Calculated properties

transition-state theory on RPBE//r2SCAN+rVV10 run on α-cristobalite SiO2(101) with 4.9 single silanols per nm², reaction O-GaCl2* + H2O → O-GaCl(OH)* + HCl (co-reactant's ligand exchange; following O-H* + GaCl3 → O-GaCl2* + HCl; the grafted Ga is bonded to one O and one OH of the surface), 1.63 nm² cell (remark: r2SCAN+rVV10 missed its lab check on barriers; a higher saddle may lie on the way) finished: lg(r/s⁻¹) per vacant site for reaction from the gas phase at 200 °C and 1 Torr = -7.8, lg(r/s⁻¹) per vacant site for reaction from the gas phase at 300 °C and 1 Torr = -6.1, lg(r/s⁻¹) per vacant site for reaction from the gas phase at 400 °C and 1 Torr = -5.0, base-10 logarithm of the forward reaction rate constant (s⁻¹) from the adsorbed complex at 100 °C = -5.4, base-10 logarithm of the forward reaction rate constant (s⁻¹) from the adsorbed complex at 200 °C = -1.6, base-10 logarithm of the forward reaction rate constant (s⁻¹) from the adsorbed complex at 300 °C = 0.9
DFT-r2SCAN run on N dangling bond plus added H (two Si back-bonds) near the Si₃N₄/Al₀.₂₅Ga₀.₇₅N polar-face interfaces, 2.6 Å into the amorphous Si3N4 from interface 2, the N face, (000-1), of Al0.25Ga0.75N against Si3N4 (remark: one site in one model; a lower structure may be missing; a form with H as a separate proton is probably lower; not checked against measurements) finished: Eb (>0 bound) vs. interstitial H at 5.7 Å in a-Si₃N₄, EF = E_VBM(Al₀.₂₅Ga₀.₇₅N) = -1.29 eV
HSE06 ΔSCF on r2SCAN geometries run on 2H-MoS₂ in No. 194, H interstitial defect neighboring a Mo monovacancy, 2H polytype, at the measured lattice, charge -3, atom: S with 1 H at 1.36 Å and 2 Mo at 2.43 Å, 1.4 Å from the defect (remark: such values missed their lab check, which had only other elements; an unsure alignment) finished: S 2p core-level binding energy shift from the defect-free crystal = -0.53 eV
HSE06 on r2SCAN geometries run on amorphous In-Ga-Zn oxide (In:Ga:Zn = 1:2:1), Ga atom (neighbours O at 1.82, 1.89 and 1.94 Å; H at 1.60 Å; nearest metal Zn at 3.19 Å; 1.6 Å from the defect) at an O vacancy holding one H (charge -1; as H on metal; the missing O was bonded to 1 In, 1 Ga and 1 Zn; nearest metals Ga at 1.8 Å, Zn at 2.1 Å, In at 2.6 Å, Zn at 3.0 Å and Ga at 3.2 Å) (remark: such values missed their lab check; a learned potential made the glass; it may ionize in a larger cell; metals trap two of the electrons, and in HSE06 such forms are almost never as stable as charge +1) finished: ⁷¹Ga quadrupole coupling constant (C_Q) = -24.7 MHz, EFG tensor asymmetry = 0.68
r2SCAN+rVV10 run on bare Ge(100) slab with p(2×2) dimer buckling, Cl atom (in Cl3Ti; bonded to Ti; Cl-Ti 2.19 Å) of the adsorbed product of the step TiCl4 → TiCl3* + Cl*, coverage 0.78 per nm² (remark: the product may have lower forms) finished: Δz above the uppermost heavy atom of the adsorbate-free surface = 1.2 Å
HSE06-D3(BJ)//r2SCAN+rVV10 run on HfF₄(100) with one added HfF₄ unit, reaction Hf(OCH3)2* + 2 F* → HfF2(OCH3)2(g) at the added Hf atom (originally bonded to 6 F), 1.52 nm² cell (remark: not checked against measurements) finished: ΔE_des of the etch product = 2.25 eV
PBEsol on r2SCAN geometries run on TiSi in No. 62, scandium impurity atoms dissolved, rich limits set by the pure elements or spontaneous vacancies, ignoring other compounds (remark: the same calculation in r2SCAN missed its lab check) finished: equilibrium activation energy Q for diffusion via Ti vacancies in the Ti-rich limit, measured from its lowest-energy site = 6.65 eV, Q (V_Ti mechanism, equilibrium, Si-rich, from the most stable site) = 4.94 eV
r2SCAN+rVV10 run on Sc/W co-doped tetragonal Hf₀.₅Zr₀.₅O₂ (P42/nmc) with 12.5% Sc and 6.25% W on the cation sites, stress-free, one quasi-random Hf13Zr13Sc4W2O64 cell (remark: not checked against measurements; the tetragonal cell is distorted, and is tetragonal only on average) finished: calculated E_gap (counting any defect levels) = 3.51 eV
DFT-r2SCAN run on a-InGaZnO (In:Ga:Zn = 3:2:1), In atom (bonded to 6 O; 2.56 Å from the defect) at interstitial H (charge -1; as a hydroxyl; nearest metals In at 2.6 Å, In at 2.6 Å, Ga at 2.7 Å, In at 2.7 Å and Ga at 3.0 Å) (remark: not checked against measurements; a learned potential made the glass; it may ionize in a larger cell; metals trap two of the electrons, and in HSE06 such forms are almost never as stable as charge +1; without the cell's charged background, about 0.2 eV higher per unit of positive charge; with the core hole its sign may differ) finished: initial-state In 1s core-level shift (CLS) from the mean In binding energy in the defect-free film = 0.11 eV, initial-state In 1s core-level binding energy shift relative to the same atom in the defect-free structure = -0.06 eV
RPBE//rev-vdW-DF2 run on H₂* → 2 H* on the (110) facet of NiAl, Al/Ni-terminated and precovered with 8.5 CH₃ per nm², 0.94 nm² cell (remark: not checked against measurements) finished: reaction energy for separately adsorbed reactants and products = -0.11 eV
r2SCAN on HSE06 geometries run on anatase TiO2 in I41/amd, vanadium (V, which isn't a vacancy) on Ti's site, charge -1, spin 1, about C2v symmetry, nucleus: V with 6 O at 1.93 to 2.07 Å, part of the defect and with the most spin (remark: transition-metal guests' couplings missed their lab check; the orbital term is left out, and may be large) finished: isotropic part of the ⁵¹V A tensor = -99.2 MHz, b(⁵¹V) (A∥ = a + 2b) = 46.1 MHz
HISS run on monoclinic HfO₂, N atom occupying an O lattice site neighboring a N atom occupying an O lattice site, on the O site with 3 Hf neighbours at a mean 2.08 Å and the O site with 3 Hf neighbours at a mean 2.08 Å, net spin 1 μB at charge +3 and 2 μB at charge +2, in a metastable form at charge +2 (remark: it has rearranged away from the named sites; the host also self-traps holes; such barriers missed their lab check, and real ones can be far lower) finished: classical hole-capture energy barrier from the crossing of the configuration-coordinate curves, initial charge +2 = 0.26 eV, Marcus hole-capture barrier, q = +2 = 0.24 eV
DFT-r2SCAN run on amorphous In-Ga mixed oxide with a molar In-to-Ga ratio of 1:2, Ga atom (bonded to 4 O at 1.79 to 1.91 Å), defect-free, quenched sample 3 (remark: such values missed their lab check; a learned potential made the glass) finished: ⁷¹Ga quadrupole coupling constant (C_Q) = -18.3 MHz, EFG tensor asymmetry = 0.30
PBEsol on r2SCAN+rVV10 geometries run on isolated slab with 6 metal-atom layers built from bulk ferroelectric Pca21 HfO₂ in the (111) orientation, polar axis c, with 1 × (OH⁻ added on the positive face and H⁺ added on the negative face), doped with 1 Ti for Hf per 45 Å² cell, dopants in the outermost cation layer at the polarization's positive face (remark: not checked against measurements; sensitive to the arrangement of H) finished: ΔE_vac(doped) − ΔE_vac(undoped) with ΔE_vac taken as positive minus negative polar face = 0.03 eV
r2SCAN on r2SCAN+rVV10 geometries run on non-crystalline sp² BN, reaction B-N + HCl → B-Cl + H-N of one molecule with one B-N bond, at one 1.44 Å bond picked for a low transition state, with the attacked B bonded to 3 N, and the leaving N to 3 B at angles of 106° and 112° to the bond (remark: barely checked against measurements; the glass is a bond-switching model; probably about 0.2 eV too low, to judge by coupled cluster on molecules; the highest of 2 saddles; next to no barrier is left with zero-point energy) finished: barrier height from the molecule's lowest-energy configuration adjacent to the bond = 0.02 eV
HISS run on V_OH defect (one H inside an O vacancy) in a-In-Si-Zn-O with In:Si:Zn = 3:1:2, mean over sites (remark: a learned potential made the glass; not checked against measurements) finished: lowest Eb, metal-bound H → OH, single hop, charge +1 = 1.34 eV, lowest barrier for a single H hop between metal atoms, charge state +1 = 1.48 eV